two-layer pseudowollastonite (monocalcium silicate), Nb on the Si site (site 1 of 2), sublattice concentration 1/6 by HSE => theoretical width of the largest electronic gap close to E_F 3.417 eV, theoretical gap between the highest occupied and lowest unoccupied levels 2.461 eV, cell spin magnetic moment 1 Bohr magnetons
Rb2VCl3F (Immm), (100) surface, 10.5 Å thin film by r²SCAN (remark: not the ground state) => IP 2.78 eV
Ca2H3Br (P-3m1) by HISS => theoretical minimum vertical band gap 3.297 eV
Sr4TiCoO8 (Cmmm), N substituting for O (next to 1 Co), 1 in 16 by r2SCAN+rVV10 (remark: doubtful: it includes the strain energy of another functional's geometry) => substitutional energy 4.22 eV
Ba2HfZr2O8 (C2/m) by GGA-PBEsol => volume per atom 16.2 Å3/atom
MoRu3Al2 (P4/mmm), (110) surface, 8.4 Å thin film by OFR2 (remark: doubtful: it includes the strain energy of another functional's geometry) => γ_surf 2.56 J m⁻²
MoAl5 (C2/c), Si on the Mo site, sublattice concentration 1/6 by r2SCAN-L (remark: doubtful: it includes the strain energy of another functional's geometry) => substitutional energy 3.65 eV
CaIrSn (P31m), neutral Ir vacancy (next to 3 Ca and 6 Sn), 27-atom supercell by revTPSS => N(E) within ~0.4 eV of E_F 0.568 states/eV per atom
Na2LaSbS4 (P2/m) by HSE => VRH shear modulus G 25.78 GPa, E_VRH 64.53 GPa, Hill-averaged Poisson ratio 0.251, longitudinal wave velocity of the polycrystalline aggregate 4.562 km/s, isotropic aggregate V_S 2.629 km/s, Θ_D (elastic) 300.5 K
Pb6SSe2Te3 (P3m1), I substituting for Se (site 2 of 2), 1 in 8 by LDA (remark: doubtful: it includes the strain energy of another functional's geometry) => substitutional energy -0.10 eV
c-trizirconium tetranitride, Gd on the Zr site, sublattice concentration 1/12 by HSE (remark: doubtful) => cell spin magnetic moment 6.75 Bohr magnetons, maximum local spin moment 6.928 Bohr magnetons
BaLaMg5Si3 (Imm2) by GGA-PBEsol => enthalpy of formation -0.33 eV per atom
Zr3Pd12In (P4/mmm), neutral Zr vacancy (site 1 of 2), 32-atom cell by GGA-PBEsol => N(E) within ~0.4 eV of E_F 0.595 states/eV per atom
PtNi2Cu3 (R-3m), (0001) surface, 12.5 Å thin film by GGA-PBEsol (remark: doubtful) => spin polarization near the Fermi level -51.81 %
SrMg2Cu2Sn2 (R-3m), In on the Mg site, sublattice concentration 1/8 by LDA (remark: doubtful: it includes the strain energy of another functional's geometry) => substitutional energy 0.52 eV
Co2Pt2Cu3 (C2/m) by r²SCAN => minimum interatomic distance 2.542 Å
Hf2TaGe2 (P4/mbm), neutral Ge vacancy, 30-atom supercell by GGA-PBEsol => N(E) within ~0.4 eV of E_F 0.561 states/eV per atom
Y5PtSe4 (I4/mmm), (100) surface, 8.0 Å thin film by SOGGA => N(E) within ~0.2 eV of E_F 0.659 states/eV per atom
In2AsSb (I-42d), (110) surface, 11.2 Å thin film by GGA-PBEsol => IP 4.70 eV
CuAuSn (F-43m), (110) surface, 8.6 Å thin film by r²SCAN => γ_surf 0.82 J m⁻²
YScN2 (I4_1/amd), (110) surface, 6.6 Å thin film by r2SCAN+D3(BJ)-ATM => IP 3.15 eV
Ba2PbF6 (Immm), (001) surface, 12.8 Å film by PBEsol+D3(BJ) => electron affinity 0.69 eV
ZrRh2Cu (Fm-3m), neutral Zr vacancy, 32-atom supercell by optB86b-vdW => N(E) within ~0.4 eV of E_F 0.787 states/eV per atom
Cs2Pt2NiSe4 (Fmmm) by PET-OMat-S (machine-learned potential) => enthalpy of formation -0.70 eV per atom